Task: estimate the PBE result for the Ru-Rh-Co compound RuRhCo8 [P3m1] (ε_[11-20] = +1%, uniaxial).
Answer: avg. transverse strain εT -0.287 %

Q: What does PBEsol give for wurtzite ZnS [P63mc] (+0.8% uniaxial strain along [11-20])?
A: The avg. transverse strain εT is -0.239 %.

Task: estimate the PBEsol result for Zn5S2Se2Te [I-4m2] (+3% uniaxial strain along [001]).
Answer: avg. transverse strain εT -1.057 %

Q: What does PBE give for GeSi3 [P3m1] (-1.6% uniaxial strain along [0001])?
A: The avg. transverse strain εT is 0.228 %.

Task: estimate the PBE result for Ba2ZrTiO6 [P4/mmm] (-1% uniaxial strain along [110]).
Answer: avg. transverse strain εT 0.240 %

Q: What does PBE give for niobium molybdenum nitride (NbMoN2) [P6_3/mmc] (ε_[0001] = +1.6%, uniaxial)?
A: The avg. transverse strain εT is -0.355 %.

Q: What does PBEsol give for scandium aluminum oxide (ScAl3O6) [R3] (ε_[0001] = +1.2%, uniaxial)?
A: The avg. transverse strain εT is -0.233 %.

Q: What does PBEsol give for Sr3Ru2O7 [I4/mmm] (-3.6% uniaxial strain along [001])?
A: The avg. transverse strain εT is 1.090 %.

Q: What does PBE give for ordered W0.5Mo0.5Al5 [P312] (ε_[11-20] = -0.5%, uniaxial)?
A: The avg. transverse strain εT is 0.092 %.

Task: estimate the PBE result for GeSi7C8 [R3m] (-1% uniaxial strain along [0001]).
Answer: avg. transverse strain εT 0.093 %

Task: estimate the PBEsol result for 2H-CSi (ε_[11-20] = -2.25%, uniaxial).
Answer: avg. transverse strain εT 0.323 %

Task: estimate the PBE result for the Fe-Co-Pt-Ni compound FeCo3PtNi3 [P4mm] (ε_[001] = +2%, uniaxial).
Answer: avg. transverse strain εT -0.683 %